Calculated properties

| compound | case | functional | remark | result |
|---|---|---|---|---|
| the aqueous cleavage of the Si-O bond of SiF3-OHf(OH)3 (a cluster model of a silicate of Hf) by F⁻ | 3 further explicit waters, etchant at 1 mol/L, associative path | LC-ωPBE-D3(BJ)/SMD//B3LYP-D4 | this method missed its lab check; the metal has fewer neighbors than in many solids, so may react far more easily than its film; the metal may hold too few waters; forms with a further bridge, which can be much lower, were left out | ΔG‡(25 °C, largest rise from reactants or any earlier minimum) 41.6 kJ/mol; log10 k (Eyring, per bond, k in s⁻¹, 25 °C, 1 M etchant) 5.5 |
| aqueous-phase HF attack cleaving the Ge–N linkage of the GeF3-NH2 cluster representing an oxidized germanium nitride surface | with 3 extra explicit water molecules and 1 M etchant, via an associative route | ωB97M-V/C-PCM//B3LYP-D4 | this method missed its lab check | ΔG‡(25 °C, largest rise from reactants or any earlier minimum) 96.2 kJ/mol; log10 k (Eyring, per bond, k in s⁻¹, 25 °C, 1 M etchant) -4.1 |
| the aqueous oxidation of the Si-H bond of SiH2(OH)-H by H2O2 | 3 further explicit waters, etchant at 1 mol/L, multistep oxidation | DLPNO-CCSD(T)/CBS//B3LYP-D4 plus ωB97M-V/SMD solvation | this method missed its lab check | ΔG‡(25 °C, largest rise from reactants or any earlier minimum) 119.8 kJ/mol; log10 k (Eyring, per bond, k in s⁻¹, 25 °C, 1 M etchant) -8.2 |
| hydrated HF2⁻ cleaving the Si-Si bond of Si(OH)3-SiH2CH3, a cluster model of C-doped Si | 3 extra explicit H2O, [etchant] = 1 M, associative alternative to the lowest pathway found | ωB97M-V/C-PCM//B3LYP-D4 | this method missed its lab check | ΔG‡(25 °C, largest rise from reactants or any earlier minimum) 85.7 kJ/mol |
| breaking of the Si-Ge bond in a cluster model of SiGe, Si(GeH3)(OH)2-GeH3, on reaction with HF2⁻ in the aqueous phase | with 2 extra explicit water molecules and 1 M etchant, via an associative route | r2SCAN-D4/SMD//B3LYP-D4 | this method missed its lab check; ωB97M-V's barriers for Ge and SiGe are far above those from measured etch rates | ΔG‡(25 °C, largest rise from reactants or any earlier minimum) 45.0 kJ/mol; log10 k (Eyring, per bond, k in s⁻¹, 25 °C, 1 M etchant) 4.9 |
| the aqueous cleavage of the Ga-N bond of Ga(OH)2(H2O)-NHGa(OH)2(H2O) (a cluster model of GaN) by HF2⁻ with NH4⁺ | 3 further explicit waters, etchant at 1 mol/L, its parts already together, an alternative to the lowest path found, a path on which the metal first binds the new group | ωB97M-V/C-PCM//B3LYP-D4 | this method missed its lab check; the metal has fewer neighbors than in many solids, so may react far more easily than its film; the metal may hold too few waters; ωB97M-V's barriers on metals are below measured ones; forms with a further bridge, which can be much lower, were left out | ΔG‡(25 °C, largest rise from reactants or any earlier minimum) 77.5 kJ/mol |
| rupture of the Si–O linkage of Si(OH)2F-OH by H3PO4 acting together with H3O⁺ in water | microsolvated by 3 additional H2O, c(preassociated etchant) = 1 mol/L, associative path | ωB97M-V/C-PCM//B3LYP-D4 | this method missed its lab check | ΔG‡(25 °C, largest rise from reactants or any earlier minimum) 57.9 kJ/mol; base-10 logarithm of the per-bond Eyring rate in s⁻¹ at 25 °C and a pre-associated etchant concentration of 1 mol L⁻¹ 2.7 |
| the aqueous cleavage of the Si-O bond of SiF3-OSiH3 (a cluster model of SiO2) by OH⁻ | 2 further explicit waters, etchant at 1 mol/L, an alternative to the lowest path found, associative path | r2SCAN-D4/SMD//B3LYP-D4 | this method missed its lab check; rough, as a constrained structure stands in for a saddle | ΔG‡(25 °C, largest rise from reactants or any earlier minimum) 65.7 kJ/mol |
| Si-P bond breaking in the cluster SiF3-PH2, modelling phosphorus-doped silicon, by HF2⁻ in aqueous solution | 3 extra explicit H2O, [etchant] = 1 M, associative alternative to the lowest pathway found | LC-ωPBE-D3(BJ)/SMD//B3LYP-D4 | this method missed its lab check; rough, as a constrained structure stands in for a saddle | ΔG‡(25 °C, largest rise from reactants or any earlier minimum) 38.7 kJ/mol |
| the aqueous oxidation of the Ge-Ge bond of GeH(GeH3)(OH)-GeH3 (a cluster model of germanium) by H2O2 with F⁻ | 3 further explicit waters, etchant at 1 mol/L, its parts already together, one-step oxidation | PBE0-D3(BJ)/SMD//B3LYP-D4 | this method missed its lab check; ωB97M-V's barriers for Ge and SiGe are far above those from measured etch rates | ΔG‡(25 °C, largest rise from reactants or any earlier minimum) 131.3 kJ/mol; base-10 logarithm of the per-bond Eyring rate in s⁻¹ at 25 °C and a pre-associated etchant concentration of 1 mol L⁻¹ -10.2 |
| breaking of the Ta-O bond in a cluster model of Ta2O5, TaO(OH)2-OTaO(OH)2, on reaction with HF2⁻ in the aqueous phase | 6 extra explicit H2O, [etchant] = 1 M, incoming ligand coordinates to the metal first | PBE0-D3(BJ)/SMD//B3LYP-D4 | this method missed its lab check; rough, as its top isn't a saddle; the metal has fewer neighbors than in many solids, so may react far more easily than its film; the metal may hold too few waters; ωB97M-V's barriers on metals are below measured ones; forms with a further bridge, which can be much lower, were left out | ΔG‡(25 °C, largest rise from reactants or any earlier minimum) 56.6 kJ/mol; log10 k (Eyring, per bond, k in s⁻¹, 25 °C, 1 M etchant) 2.9 |
| Si-O bond-breaking step in wet etching of a silylated oxide or low-k film by aqueous HF2⁻ (cluster model Si(CH2CH2CF3)(CH3)2-OSiH3) | extra explicit waters: 3, etchant: 1 M, mechanism: direct (no adduct), path: alternative to the lowest found | r2SCAN-D4/SMD//B3LYP-D4 | this method missed its lab check | ΔG‡(25 °C, largest rise from reactants or any earlier minimum) 94.2 kJ/mol |
| wet chemical oxidation of the Si-Si bond in silicon (cluster model Si(SiH3)F2-SiH3) by aqueous HO2⁻ | 1 further explicit water, etchant at 1 mol/L, multistep oxidation | DLPNO-CCSD(T)/CBS//B3LYP-D4 plus ωB97M-V/SMD solvation | this method missed its lab check; with so few waters the barrier may be far off | ΔG‡(25 °C, largest rise from reactants or any earlier minimum) 24.7 kJ/mol; log10 k (Eyring, per bond, k in s⁻¹, 25 °C, 1 M etchant) 8.5 |
| Ge–O bond scission in Ge(OH)3-OGe(OH)3, a molecular model of GeO2, via acidic hydrolysis with H3O⁺ in water | with 4 extra explicit water molecules and 1 M etchant, via an associative route | ωB97M-V/SMD//B3LYP-D4 | this method missed its lab check; probably too high, as the hydronium must stay beside the bond | ΔG‡(25 °C, largest rise from reactants or any earlier minimum) 44.0 kJ/mol; log10 k (Eyring, per bond, k in s⁻¹, 25 °C, 1 M etchant) 5.1; base-10 logarithm of the second-order rate constant per bond in L/(mol·s) from the Eyring equation at 25 °C and infinite dilution 5.1 |
| rupture of the silicon–carbon bond of the low-k organosilicate model compound Si(OSiH3)2(OH)-CH3 by H3PO4 in an aqueous medium | 1 M etchant, +3 explicit H2O, direct reaction, no adduct formed | PBE0-D3(BJ)/SMD//B3LYP-D4 | this method missed its lab check | ΔG‡(25 °C, largest rise from reactants or any earlier minimum) 182.8 kJ/mol; log10 k (Eyring, per bond, k in s⁻¹, 25 °C, 1 M etchant) -19.2 |
| Zn–Te bond cleavage in Zn(OH)(H2O)2-TeH (a cluster model of ZnTe) by HBr in aqueous solution | microsolvated by 3 additional H2O, c(preassociated etchant) = 1 mol/L, entering ligand first adds to the metal center | PBE0-D3(BJ)/SMD//B3LYP-D4 | this method missed its lab check; the metal has fewer neighbors than in many solids, so may react far more easily than its film; the metal may hold too few waters; ωB97M-V's barriers on metals are below measured ones | ΔG‡(25 °C, largest rise from reactants or any earlier minimum) 55.1 kJ/mol; base-10 logarithm of the per-bond Eyring rate in s⁻¹ at 25 °C and a pre-associated etchant concentration of 1 mol L⁻¹ 3.1 |
| breaking of the Ta-O bond in a cluster model of Ta2O5, TaO(OH)2-OTaO(OH)2, on reaction with OH⁻ in the aqueous phase | explicit solvation by 6 extra waters, 1 molar etchant, hydrolytic mechanism | ωB97M-V/C-PCM//B3LYP-D4 | this method missed its lab check; the metal has fewer neighbors than in many solids, so may react far more easily than its film; the metal may hold too few waters; ωB97M-V's barriers on metals are below measured ones; forms with a further bridge, which can be much lower, were left out | ΔG‡(25 °C, largest rise from reactants or any earlier minimum) 69.6 kJ/mol; log10 k (Eyring, per bond, k in s⁻¹, 25 °C, 1 M etchant) 0.6 |
| breaking of the Si-N bond by HF2⁻(aq) in SiN_x modeled as the cluster SiF3-NHSiF3 | with 3 extra explicit water molecules and 1 M etchant, via an associative route | LC-ωPBE-D3(BJ)/SMD//B3LYP-D4 | this method missed its lab check; ωB97M-V's Si-N barriers are far below those from measured etch rates | ΔG‡(25 °C, largest rise from reactants or any earlier minimum) 37.7 kJ/mol; log10 k (Eyring, per bond, k in s⁻¹, 25 °C, 1 M etchant) 6.2 |
| the aqueous cleavage of the Si-O bond of Si(OSiH3)(OH)2-OSiH3 (a cluster model of SiO2) by H3PO4 | 1 further explicit water, etchant at 1 mol/L, a second alternative to the lowest path found, associative path | PBE0-D3(BJ)/SMD//B3LYP-D4 | this method missed its lab check; a structure keeps a stray imaginary mode | ΔG‡(25 °C, largest rise from reactants or any earlier minimum) 78.0 kJ/mol |
| Hf–O bond cleavage in Hf(OH)3-OHf(OH)3 (a cluster model of HfO2) by H3PO4 in aqueous solution | 2 additional explicit water molecules, 1 M etchant, alternative to the lowest pathway found, incoming group binds to the metal first | ωB97M-V/C-PCM//B3LYP-D4 | this method missed its lab check; the metal has fewer neighbors than in many solids, so may react far more easily than its film; the metal may hold too few waters; ωB97M-V's barriers on metals are below measured ones; forms with a further bridge, which can be much lower, were left out | ΔG‡(25 °C, largest rise from reactants or any earlier minimum) 56.0 kJ/mol |
| reaction Si(SiH3)(OH)2-SiH3 + HF (Si-Si cleavage, aqueous, Si cluster model) | 1 supplementary explicit water, [etchant] 1 mol/L, associative route offered as an alternative to the lowest one found | DLPNO-CCSD(T)/CBS//B3LYP-D4 plus ωB97M-V/SMD solvation | this method missed its lab check | ΔG‡(25 °C, largest rise from reactants or any earlier minimum) 107.2 kJ/mol |
| Si–Si bond scission by OH⁻ in water for the silicon model cluster SiF3–Si(OH)3 | with 3 extra explicit water molecules and 1 M etchant, via an associative route | r2SCAN-D4/SMD//B3LYP-D4 | this method missed its lab check | ΔG‡(25 °C, largest rise from reactants or any earlier minimum) 95.6 kJ/mol; log10 k (Eyring, per bond, k in s⁻¹, 25 °C, 1 M etchant) -3.9 |
| Ge(GeH3)3-GeH3 + F⁻ + NH4⁺ in water, Ge-Ge bond cleavage (cluster model of germanium) | extra explicit H2O: 3, etchant: 1 mol/L, preassociated, pathway: direct, no adduct | ωB97M-V/SMD//B3LYP-D4 | this method missed its lab check; ωB97M-V's barriers for Ge and SiGe are far above those from measured etch rates | ΔG‡(25 °C, largest rise from reactants or any earlier minimum) 168.5 kJ/mol; base-10 logarithm of the per-bond Eyring rate in s⁻¹ at 25 °C and a pre-associated etchant concentration of 1 mol L⁻¹ -16.7 |
| aqueous cleavage of the Si-Ge bond of Si(OH)2-Ge on an edge of a ten-atom cage cut from silicon and capped with H, as on a (100) face, with Si elsewhere (a cluster model of SiGe) by OH⁻ | with 3 extra explicit water molecules and 1 M etchant, via an associative route | r2SCAN-D4/SMD//B3LYP-D4 | this method missed its lab check; ωB97M-V's barriers for Ge and SiGe are far above those from measured etch rates | ΔG‡(25 °C, largest rise from reactants or any earlier minimum) 60.8 kJ/mol; log10 k (Eyring, per bond, k in s⁻¹, 25 °C, 1 M etchant) 2.1 |